Calculated properties

| Formula | Space group | Method | Result |
|---|---|---|---|
| Nb3AsSe3 | P6_3/m, No. 176 | r²SCAN+rVV10 | density 6.52 g/cc; energy above the lowest-energy combination of other phases 15 meV/atom; atomization energy per atom 5.46 eV atom⁻¹; density of states at the Fermi level 0.52 per eV per atom |
| Mg3Pd3SnSb2 | P3m1, No. 156 | PBEsol | formation energy -0.61 eV atom⁻¹ |
| ZrSe2S | P21/m | a calculation of effective masses (r²SCAN on HSE06+D3's structure, without spin-orbit coupling) | mean hole effective mass mh* 1.17 m₀; hole effective mass in the lightest direction 0.48 m₀; effective hole mass mh* along the direction of largest mass 5.62 m₀; density of states effective mass of holes mdh 2.90 m₀; splitting between the top two valence bands at the VBM 0.15 eV; smallest separation ΔE_min to the next band for near-edge hole states 0.04 eV |
| Ca4GeSeS4 | Pmn2_1, No. 31 | r²SCAN | formation energy -1.97 eV atom⁻¹ |
| Ge2ON2 | Cmc2_1, No. 36 | the Wannier-Mott model (on r²SCAN's masses and permittivity) | exciton binding energy Eb (Wannier–Mott model) 0.291 eV; effective Bohr radius of the Mott-Wannier exciton 6.4 angstrom |
| KLi2In2As3 | P-4m2, No. 115 | r²SCAN | density 4.27 g/cc; energy above the lowest-energy combination of other phases 12 meV/atom; atomization energy per atom 2.79 eV atom⁻¹ |
| modified-fluorite ruthenium oxide | - | r²SCAN, for the best-conducting or the mean polarisation | lowest plasmon energy ħω_p (highest-conductivity or averaged polarization) 10.99 eV |
| CAs2O5 | P212121 | r²SCAN+rVV10 | net magnetic moment μ 0.00 Bohr magnetons per atom |
| orthorhombic prussic acid | - | r²SCAN | static relative permittivity 3.2 |
| Cd2(BF4)As | P2_12_12_1, No. 19 | an independent-particle absorption spectrum (r²SCAN+rVV10, shifted to HSE06's gap) | Δn at 589 nm 0.176; refractive index at 589 nm 2.15; calculated absorption onset relative to the band gap 0.18 eV |
| LiBa2CuAs2 | P-6m2, No. 187 | r²SCAN+rVV10 | effective hole mass mh* along the direction of largest mass 13.86 m₀; density of states effective mass of holes mdh 0.85 m₀; splitting between the top two valence bands at the VBM 0.00 eV; smallest separation ΔE_min to the next band for near-edge hole states 0.00 eV; contrast between electron and hole directions 1.6; average effective mass of the heavier carrier 1.51 m₀ |
| CuZnSn3P5 | P21 | r²SCAN+rVV10 | density 4.75 g/cc; energy above the lowest-energy combination of other phases 15 meV/atom; atomization energy per atom 3.56 eV atom⁻¹ |